r2SCAN run on defect complex V_O + 2 F near the heterointerface of a monoclinic HfO2(001) film on amorphous SiO2, within monoclinic HfO2, 1.5 Å away from interface no. 1 (remark: one site in one model; shallow levels aren't counted) finished: stable charge across the gap of monoclinic HfO2 = 0.00 e